{"formula": "N dangling bond backed by three Ga, with the N replaced by O, near the Al2O3/GaN(0001) interface", "case": "1.3 Å into the GaN from interface 2, the N face, (000-1), of GaN against Al2O3", "xc": "HSE", "remark": "one site in one model; not checked against measurements", "ΔE_pass vs. O2 and N2 molecules, Fermi level at the GaN midgap (exothermic < 0) [eV]": -4.29}
{"formula": "N dangling bond backed by three Ga, with the N replaced by O, near the HfO2/GaN(0001) interface", "case": "1.3 Å into the GaN from interface 2, the N face, (000-1), of GaN against HfO2", "xc": "HSE", "remark": "one site in one model; not checked against measurements", "ΔE_pass vs. O2 and N2 molecules, Fermi level at the GaN midgap (exothermic < 0) [eV]": -3.93}